First-principles data

rev-vdW-DF2//r²SCAN+rVV10 gives the reaction Hf(OCH3)3* + F* → Hf vacancy + HfF(OCH3)3(g) at a top Hf atom (originally bonded to 6 F) on HfF$_{4}$(100) (1.52 nm² cell) (remark: not checked against measurements; a state may be metastable) a desorption energy of the etch product of 3.34 eV.
HSE06-D3(BJ)//r²SCAN+rVV10 predicts that the reaction Al* + 3 F* → AlF3(g) at the added Al atom (originally bonded to 5 F) on α-AlF$_{3}$(01$\bar{1}$2) with an added AlF$_{3}$ monomer (1.92 nm² cell) (remark: not checked against measurements) has a desorption energy of the etch product of 3.19 eV.
rev-vdW-DF2//r²SCAN+rVV10 gives the reaction ZrI* + 3 F* → Zr vacancy + ZrF3I(g) at a top Zr atom (originally bonded to 6 F) on β-ZrF$_{4}$(100) slab (1.54 nm² cell) (remark: not checked against measurements) a desorption energy of the etch product of 2.52 eV.
r²SCAN+rVV10 gives the reaction MgI* + Cl* → Mg vacancy + MgClI(g) at a top Mg atom (originally bonded to 5 Cl) on MgCl2(10-14) (1.56 nm² cell) (remark: not checked against measurements) a desorption energy of the etch product of 3.19 eV.
RPBE//r²SCAN+rVV10 gives the reaction Ni(NH2)* + Cl* → Ni vacancy + NiCl(NH2)(g) at a top Ni atom (originally bonded to 5 Cl) on NiCl$_{2}$(10$\bar{1}$4) (1.44 nm² cell) (remark: not checked against measurements) a desorption energy of the etch product of 1.65 eV.
rev-vdW-DF2//r²SCAN+rVV10 gives the reaction Hf(C2H5)3* + F* → Hf vacancy + HfF(C2H5)3(g) at a top Hf atom (originally bonded to 5 F and 1 O) on a-HfO$_{2}$ surface, F surface density 6.7 nm⁻² (1.19 nm² cell) (remark: not checked against measurements; one patch of a glass that a learned potential made; the surface is metastable, as it has a lower form) a desorption energy of the etch product of 2.99 eV.
RPBE//r²SCAN+rVV10 predicts that the reaction Al(C2H5)3* → Al vacancy + Al(C2H5)3(g) at a top Al atom (originally bonded to 3 O and 3 F) on fluorinated (0001)-oriented alpha-phase Al$_{2}$O$_{3}$, fluorine areal density 15.3×10¹⁴ cm⁻² (1.37 nm² cell) (remark: not checked against measurements) has a desorption energy of the etch product of -0.76 eV.
RPBE//r²SCAN+rVV10 predicts that the reaction In(Me2amd)* + 2 F* → In vacancy + InF2(Me2amd)(g) (Me2amd = N,N'-dimethylacetamidinate) at a top In atom (originally bonded to 6 F) on InF3(01-12) (1.17 nm² cell) (remark: not checked against measurements) has a desorption energy of the etch product of 2.71 eV.